With PBEsol on r²SCAN+rVV10 geometries, we obtain for an isolated slab with 8 metal-atom layers built from bulk P21/c Hf₀.₅Zr₀.₅O₂ in the (011) orientation (cations ordered in alternating Hf and Zr planes, 1 HCl per surface, in-plane cell area 38 Å²) (remark: not checked against measurements) an E_surf (mean of both faces, relative to the crystal and free HCl at 0 K) of 0.48 J m⁻², an E_rel w.r.t. monoclinic P21/c bulk and HCl(g) at 0 K of 140.9 meV per cation and a binding energy per adsorbed HCl relative to the pristine film (negative for favorable binding) of -2.531 eV.